Calculations on the (01-1) surface of NaZr5Te10 [P-1] with r2SCAN+rVV10 yield a surface energy of 0.19 J/m2.

With r2SCAN, we obtain for K6CdTe4 [P63mc] a bulk modulus of 16 GPa.

Calculations on a (10-1)-oriented Cs2Sb2Se9Y2 surface [C2/m] with r2SCAN yield an adsorption energy of whole H2 in r2SCAN of -0.07 eV.

Calculations on a neutral O vacancy (Vac_O) in NbO5V [Pnma] with r2SCAN yield a change of the net moment by a vacancy of 1.11 μB.

Calculations on Ge2OSr6 [P2_1/c] with r2SCAN+rVV10 yield a density of 4.08 g/cm³, an energy above competing phases of 71 meV/atom and a cohesive energy of 3.58 eV/atom.

With r2SCAN+rVV10, we obtain for the (100) surface of Zr7MoN8 [Fm-3m] a surface energy of 1.82 J/m2.

Calculations on a (110)-oriented FeGaMgO4 surface [Imma] with r2SCAN+U (remark: may be polar) yield a surface energy of 1.51 J/m2.

Calculations on Cu16Mo7O32Os [P1] with HSEsol (remark: the magnetic order is undecided) yield a largest atomic moment of 0.67 μB and a magnetisation of 0.03 T.

Calculations on Ca7LiO16 [P1] with r2SCAN0 (remark: the magnetic order is undecided) yield a net magnetic moment of 0.04 μB/atom.

Calculations on a (0001)-oriented HfN2Sc2 surface [R-3m] with r2SCAN yield a surface energy of 1.38 J/m2.

With r2SCAN+rVV10, we obtain for MoSe8W3 [P-6m2] a shear modulus of 37 GPa and a Young's modulus of 90 GPa.

With r2SCAN+rVV10, we obtain for the (001) surface of SrV4O10 [P-1] a semilocal electron affinity of 4.83 eV and a semilocal ionisation energy of 5.44 eV.